{"formula": "amorphous Ta2O5", "case": "reaction Ta-O + CH3OH → Ta-OCH3 + H-O of one molecule with one Ta-O bond, at one 1.97 Å bond picked for a low transition state and for a low product, with the attacked Ta bonded to 6 O, and the leaving O to 2 Ta at an angle of 171° to the bond", "xc": "PBE0-D3(BJ) on r2SCAN+rVV10 geometries", "remark": "a learned potential made the glass", "calculated band gap Eg at Γ of the pristine host (no molecule present) [eV]": 5.48, "calculated Eg(Γ) of the cell in the reactant complex [eV]": 5.49}
{"formula": "β-ZrF4(-111)", "case": "ligand transfer F* + Ga(NMe2)3 → NMe2* + GaF(NMe2)2, which hands NMe2 to a top Zr atom (originally bonded to 6 F), 1.80 nm² cell", "xc": "r2SCAN+rVV10", "r(N-Zr) at the TS, bond formed [Å]": 2.02, "r(Ga-F) at the TS, bond formed [Å]": 1.89, "r(Ga-N) at the TS, bond broken [Å]": 2.94, "r(F-Zr) at the TS, bond broken [Å]": 2.16, "lower-bound estimate of the imaginary harmonic frequency at the transition state [1/cm]": 44}
{"formula": "homogeneous gas-phase protolytic reaction between RuF5 and HBr producing RuBrF4 and HF", "xc": "transition-state theory with Eckart tunneling on PBE0-D3(BJ)//ωB97X-D3(BJ)", "remark": "the same calculation in ωB97M-V missed its lab check on rates; in ωB97M-V at 300 °C it's limited by collisions, so only an upper bound; overstated, as the saddle lies below the reactants", "log10 k_HPL at 100 °C (k in cm³/molecule/s)": -9.5, "log10 k_HPL at 200 °C (k in cm³/molecule/s)": -9.5, "log10 k_HPL at 300 °C (k in cm³/molecule/s)": -9.5, "log10 k_HPL at 400 °C (k in cm³/molecule/s)": -9.5}
{"formula": "clean bixbyite In2O3(111) surface", "case": "Cl atom (bonded to 2 In of the surface) of reacted SiHCl3 (split into Cl2HSi (on O) and Cl (on In)), surface concentration Γ = 0.56 nm⁻²", "xc": "HSE06 ΔSCF on r2SCAN+rVV10 geometries", "remark": "not checked against measurements; other products may be lower", "Cl 2p3/2 binding energy shift relative to Cl bonded to Si in gas-phase SiHCl3 [eV]": -3.26}